Computed values

At the r²SCAN+rVV10 level, Ba3O13Rb2RhTa3 (Cmcm) shows a mass per unit volume of 7.60 g/cm3, a formation energy ΔE_cp relative to the most competing phases of 3 meV per atom and a cohesive energy (E_coh) of 6.40 eV per atom.
According to r2SCAN, the (041) surface of SrRuSn2 (Cmcm) has an E_surf of 0.84 J/m2.
According to PBEsol, Ge2Rh2Yb(112) surface (P4/nmm) has an E_surf of 1.32 J/m2.
At the r²SCANh level, Ag24Al6F48GdIn (P-1) shows a calculated bandgap of 2.76 eV.
According to r²SCAN+rVV10, Ag3Al3Hg2Te8 (P-4) has a mass per unit volume of 6.05 g/cm3, a formation energy ΔE_cp relative to the most competing phases of 6 meV per atom and a cohesive energy (E_coh) of 2.97 eV per atom.
At the r2SCAN level, Ni13Pd2(11-2) surface (P-1) shows an E_surf of 2.02 J/m2.
According to r2SCAN, GaIr2(110) surface (P2/m) has an E_vac − E_F of 5.04 eV.
According to r2SCAN, B2PbTa2 (Pmmn) has a calculated bandgap of 0.00 eV.